At the r²SCAN+rVV10 level, the etch step (*Ge)GeF3 + HF(g) → *GeH + GeF4(g) (HF breaking the last Ge-Ge back bond; once the site has reacted with 2 HF) on Si₀.₅Ge₀.₅(100)-(2×1), with one H on each dimer atom (1.22 nm² cell) (remark: not checked against measurements; one random arrangement of the alloy) shows an adsorption energy of the unreacted molecule (negative = exothermic) of -0.44 eV, a reaction energy ΔE = E(separated products) − E(separated reactants) of 0.39 eV, a reaction energy from the separated reactants to the adsorbed products, before desorption of 0.04 eV and an energy change on desorption of the gaseous product of 0.35 eV.
According to HSE06-D3(BJ)//r²SCAN+rVV10, the reaction Ge2H6(g) → GeH3* + GeH3* (dissociative adsorption; the two halves go to facing atoms of two dimer rows) at whichever two nearby dimer atoms give the lowest path (bare Si and bare Si) on biaxially strained (−1.5%) clean Si(001)-(2×1) (2.29 nm² cell) (remark: not checked against measurements) has a precursor-state adsorption energy before reaction (negative = bound) of -0.88 eV and a reaction energy relative to the separated reactants, product at the best site found of -2.73 eV.
At the r²SCAN+rVV10 level, the etch step (*O)SiF3 + COF2(g) → *OCOF + SiF4(g) (COF2 breaking the last Si-O back bond; once the site has reacted with 1 HF) on hydroxylated α-quartz SiO₂(0001) (9.7 geminal silanols/nm²) (1.44 nm² cell) (remark: not checked against measurements) shows an adsorption energy of the pre-reaction complex (negative if exothermic) of -0.31 eV, a reaction energy ΔEr (free reactants → free products) of -0.30 eV and a reaction energy from separated reactants to adsorbed products of -0.24 eV.